Computed values

formula  symmetry  system  functional  result
Fe2O6ScV  No. 146  start: HSE06  G0W0@HSE06  G0W0 quasiparticle band gap with an HSE06 starting point 2.23 eV; spin-conserving Eg^dir (G0W0/HSE06) 2.27 eV; spin splitting of the conduction band edge (HSE06+G0W0) 1.88 eV; splitting between majority- and minority-spin valence band edges in HSE06-based G0W0 1.70 eV
(110)-oriented KMoNbO6 surface  No. 100  -  GGA-PBEsol  E_vac − E_VBM 5.91 eV
FeMn2O3  No. 72  -  HSE  average volume per atom 13.3 Å3/atom
CuS4SbTi  No. 91  -  r2SCAN+rVV10  average volume per atom 19.8 Å3/atom
Sc6V6C2NH  No. 46  -  r²SCAN  E_f -0.20 eV atom⁻¹
CuO5Ru  No. 2  -  r2SCAN+rVV10  net magnetization 0.23 μB per atom
gadolinium nickelate (GdNiO3)  No. 62  U: 5, valence: 3  r2SCAN+U, with Gd³⁺ and U = 5 eV  Eg (r2SCAN+U, 4f electrons included) 0.00 eV
B2Fe5S  No. 140  -  r²SCAN  bulk modulus B 169 GPa